Simulation summary

tetragonal Ta-Pt-Ni compound TaPt2Ni (I-4m2)
functional: PBEsol
polycrystalline P-wave velocity: 4.818 km/s
isotropic aggregate V_S: 2.456 km/s
Θ_D (elastic): 337.3 K